First-principles data

Compound	Symmetry	Method	Remark	ΔH_mix relative to Li2O (Fm-3m) and Rb2O (Fm-3m) [meV atom⁻¹]
Li7RbO4	#215	r2SCAN+rVV10	doubtful: it includes the strain energy of another functional's geometry	320.4